* M-YTaO4, V_Y: r2SCAN with HSE06 band edges transition level above valence band (-2/-3) 1.38 eV, transition level below conduction band (-2/-3) 4.33 eV
* alpha-SrCN2 (space group Pnma, no. 62), Sr_i: r2SCAN with HSE06 band edges (remark: further charges may be stable) unpaired electrons (charge +2) 0.00, unpaired electrons (charge +1) 1, unpaired electrons (charge 0) 0.00
* V2O5 (space group Cmcm, no. 63): r2SCAN+rVV10 calculated layer band gap 2.53 eV, calculated layer least direct gap 2.75 eV
* β-Ga2O3, Ca_Ga–V_Ga pair: r²SCAN (remark: Ca_Ga–v_Ga(-3) may not be converged; Ca_Ga–v_Ga(-4) may not be converged; Ca_Ga–v_Ga can rearrange into a lower defect) transition level above valence band (-3/-4) 1.71 eV
* CuCrO2 (space group P63/mmc), (11-20) surface, ending in CuCrO2 over CuCrO2: r2SCAN+U filled surface states above valence top 0.12 eV, empty surface states below conduction bottom 0.79 eV, tensile surface stress averaged over directions 0.3 N/m
* AgCuZnSnTe4 (space group I-4, no. 82), Cr_Sn: r2SCAN+rVV10 with HSE06 band edges unpaired electrons (charge 0) 2, unpaired electrons (charge -1) 3
* Ge4Se3S (space group P-1, no. 2), Zr_Ge, Wyckoff 2i, at 0.24 0.62 0.62 in direct coordinates: DD-RSH-CAM (remark: further charges may be stable) emission width at 300 K (electron capture at charge +2) 0.25 eV
* CuAu-I ordered InGaAs2 (space group P-4m2, no. 115), Be_Ga–V_Ga pair, modeled as an ordered alloy: HSE06 (remark: Be_Ga–v_Ga(0) can rearrange into a lower defect; the host may rearrange around Be_Ga–v_Ga(0); Be_Ga–v_Ga(-1) can rearrange into a lower defect; Be_Ga–v_Ga can rearrange into a lower defect) transition level above valence band (0/-1) 0.19 eV, transition level below conduction band (0/-1) 0.43 eV
* (130) Mg2Au3Al surface (space group Cmmm, no. 65), terminated by half a layer of Mg2Al, with Au beneath: r²SCAN tensile surface stress averaged over directions 1.3 N/m
* (0001) MnGe(BO3)2 surface (space group R-3, no. 148), terminated by half a layer of Mn, with BO3 beneath: r2SCAN+U outer atoms move out from slab middle (Mn) -0.59 Å
* tungstenite (WS2) (space group P63/mmc, no. 194), Cl_S–Nb_W pair: r²SCAN binding energy (positive if they attract) (Cl_S(+1) + Nb_W(-1) → Cl_S–Nb_W(0)) 0.78 eV
* Ge0.933Pt0.067Te (space group R3m, no. 160), randomly mixed alloy: r2SCAN+rVV10 mixing energy 26.2 meV/atom, interaction parameter 0.843 eV per shared site, density 6.57 g/cm³, volume above Vegard's law -1.4 %
* BaAs2O6 (space group C2/c), Si on As's site, site 4e at 0 0.53 0.25, in the growth that favours it most: r2SCAN with HSE06 band edges (remark: further charges may be stable) formation energy with Fermi level in mid gap 1.23 eV
* Ag2CdZn3Ga2S8 (space group P1, no. 1), Sr_Ag, position 1a, x/a = 0.49, y/b = 0.32, z/c = 0.52: r2SCAN with HSE06 band edges transition level above valence band (+1/0) 2.63 eV, transition level below conduction band (+1/0) 0.04 eV
* Hg2BeTe3 (space group Cmc21, no. 36), Hg_i: HSE06 transition level above valence band (+2/+1) 0.35 eV, transition level below conduction band (+2/+1) 0.87 eV, transition level above valence band (+1/0) 0.53 eV, transition level below conduction band (+1/0) 0.69 eV
* FePt0.5Pd0.5 (space group P4/mmm, no. 123), randomly mixed alloy: r²SCAN mean sizes of spin moments in atomic spheres (Fe) 3.29 μB, mean sizes of spin moments in atomic spheres (Pd) 0.39 μB, mean sizes of spin moments in atomic spheres (Pt) 0.44 μB
* Ca2Mg2GeSi (space group P4mm), Ge vacancy: HSE06 (remark: further charges may be stable) transition level above valence band (+2/+1) 0.45 eV, transition level below conduction band (+2/+1) 0.04 eV, transition level above valence band (+1/0) 0.48 eV, transition level below conduction band (+1/0) 0.01 eV
* MgB2C2 (space group Cmce, no. 64), V_B, Wyckoff position 8f (0, 0.09, 0.22): r2SCAN with HSE06 band edges (remark: further charges may be stable) unpaired electrons (charge +3) 0.00, unpaired electrons (charge +2) 1, unpaired electrons (charge 0) 1, unpaired electrons (charge -1) 2, unpaired electrons (charge -2) 1, unpaired electrons (charge -3) 0.00
* AlO(OH) (space group Cmc21, no. 36): HSE06 calculated layer band gap 5.74 eV
* YCuSe2 (space group C2/m, no. 12), V_Se, Wyckoff 4i, at 0.38 0 0.71 in direct coordinates: r2SCAN with HSE06 band edges (remark: further charges may be stable) emission width at 300 K (electron capture at charge +2) 0.36 eV
* cuprite Cu2O, Cl_O–Zn_Cu pair: HSE06 (remark: the host may rearrange around Cl_O–Zn_Cu(-1)) net spin moment (charge -1) 1 μB
* PdP2O6 (space group Pmna), (210) surface, ending in half a plane of O over PO, from the bulk band edges: r²SCAN electron affinity 5.91 eV
* CaY2ZrO6 (space group R3), Nb on Zr's site: r2SCAN with HSE06 band edges unpaired electrons (charge +1) 0.00, unpaired electrons (charge 0) 1, unpaired electrons (charge -1) 2, unpaired electrons (charge -2) 3
* (110) BaTeF6 surface (space group Fdd2, no. 43), terminated by 2 F (out of 3 F), with half a layer of F, half a layer of Te, BaF, F, F, half a layer of F, F (out of 3 F) and 2 F beneath, from the bulk band edges: r²SCAN electron affinity 2.78 eV